{"compound": "K2RhS2", "space_group": "Immm, no. 71", "method": "r2SCAN meta-GGA", "sulfur electric field gradient (Vzz) [×10²¹ V/m²]": -2.61, "η of the EFG at S": 0.37, "S quadrupolar coupling constant CQ (absolute value) [MHz]": 4.38, "highest S NQR frequency [MHz]": 2.24}